First-principles data

1. monoclinic HfO2 (P21/c), interstitial Ru, charge +1, spin 1/2, about Ci symmetry, nucleus: O with 4 Hf at 2.15 to 2.28 Å, 2.67 Å from the atom with the most spin, mean of 2 alike: r2SCAN on HSE06 geometries (remark: the sign means little, as η is near 1) C_Q(¹⁷O) 1.10 MHz
2. α-Al2O3 (R-3c), zirconium at the aluminum position, charge -1, spin 1, about C3 symmetry, nucleus: O with 3 Al at 1.81 to 1.97 Å and 1 Zr at 2.23 Å, 2.23 Å from the atom with the most spin, mean of 3 alike: r2SCAN on HSE06 geometries C_Q(¹⁷O) 2.76 MHz, site spin magnetisation (Voronoi-cell integration) 0.049 electrons
3. α-quartz SiO2 (P3221), vacancy of O next to a vacancy of Si, charge +1, spin 1/2, about C1 symmetry, nucleus: O with 2 Si at 1.58 to 1.62 Å, 2.39 Å from the atom with the most spin: r2SCAN on HSE06 geometries (remark: this charge is never the stable one) C_Q(¹⁷O) -4.58 MHz, site spin magnetisation (Voronoi-cell integration) 0.052 electrons